acetylacetone (enol) adsorbed on Si(111), with one Cl on each top Si atom, coverage 0.87 per nm², intact by r2SCAN+rVV10 -> nearest nonbonded approach of adsorbate O to surface Cl 3.16 Å